Simulation summary

| crystal | symmetry | method | result |
|---|---|---|---|
| BaPt3P | P4/nmm | DFT-r2SCAN | reflectance (450 nm) 46 %; reflectance (550 nm) 52 %; reflectance (633 nm) 53 %; reflectance (650 nm) 53 % |
| YSc2Pt | Cmcm | DFT-r2SCAN | interband ε2 (3 eV) 8.0; interband ε2 (5 eV) 8.1 |
| Gd3YAl4O12 | Pm | DFT-r2SCAN | mean Bader basin volume (Gd) 13.4 Å³; mean Bader basin volume (Y) 11.8 Å³; mean Bader basin volume (Al) 3.1 Å³; mean Bader basin volume (O) 11.8 Å³ |
| CuFeCrO4 | P4122 | r²SCAN+U | effective density of valence states at 300 K 2.7e+20 per cm³; distance to the next valence band of its spin 0.00 eV; distance to the valence top of the other spin 0.48 eV |